DFT results

When Si replacing C near the interface between nitrided SiO₂ and the 4H-SiC(11-20) substrate (distance to interface 2: 6.8 Å, within 4H-SiC, site coordination: 4 Si) is calculated with DFT (r2SCAN) (remark: one site in one model; shallow levels aren't counted), the thermodynamically stable charge state with EF at the 4H-SiC valence band maximum is 1 e and the thermodynamically stable charge state with the Fermi level at the 4H-SiC CBM is 0.00 e. We ran HISS on a Si dangling bond (backed by three C) with added SH near the interface of Al2O3 on 4H-SiC(0001) (depth 0.9 Å in the 4H-SiC, Al₂O₃ on Si-face (0001), interface 1) (remark: one site in one model; shallow levels aren't counted; a lower structure may be missing; the passivant also bonds to other atoms; the passivant doesn't stay bonded at the defect; the defect moves or rebonds away from this site; a nearby site is lower; a lower state of another sort isn't counted; its depth differs with its charge) and found that its thermodynamically stable charge state with EF at the 4H-SiC valence band maximum is 2 e and its thermodynamically stable charge state with the Fermi level at the 4H-SiC CBM is 0.00 e.